Calculated properties

| Compound | Space group | Theory | Directional harmonic mean hole mass ⟨1/m$_h$*⟩⁻¹ [m0] |
|---|---|---|---|
| ordered Sn$_{0.5}$Si$_{0.5}$O$_2$ | C222$_1$ | LDA | 3.144 |